Within rVV10, ZrTa3SiGe3Te4 (space group Cm, monoclinic) is found to have a bulk modulus B of 52 GPa.
Within PET-MAD-S 1.6 (machine-learned potential), Be2CdSe2Te (space group Cmc21, orthorhombic) is found to have a bulk modulus B of 60 GPa.
Pb4Se2STe (space group Cmmm) was studied in GFN1-xTB (tight binding), where its bulk modulus B equals 102 GPa.
Within MACE-MPA-0 (machine-learned potential), NbTaW2Si2 (space group Fmm2) is found to have a bulk modulus B of 265 GPa.
Within PET-OMAD-S (machine-learned potential), PdCuSc2 (space group Fm-3m, cubic) is found to have a bulk modulus B of 104 GPa.
ZrOHI (space group R-3m, rhombohedral) was studied in rVV10, where its bulk modulus B equals 53 GPa.
Sr2WO5 (space group C2/c) was studied in PET-OMAD-S (machine-learned potential), where its bulk modulus B equals 88 GPa.
Within PET-OMat-S (machine-learned potential), CoNi2In2 (space group P3m1, trigonal) is found to have a bulk modulus B of 106 GPa.
Within GGA-PBEsol, Hf4CN3 (space group Amm2, orthorhombic) is found to have a bulk modulus B of 242 GPa.
MgHgSi2As4 (space group I-4, tetragonal) was studied in GGA-PBEsol, where its bulk modulus B equals 65 GPa.
Within GGA-PBEsol, BaAu2SnS4 (space group I222, orthorhombic) is found to have a bulk modulus B of 32 GPa.
Within GGA-PBEsol, Nb2Ru (space group P-3m1, trigonal) is found to have a bulk modulus B of 236 GPa.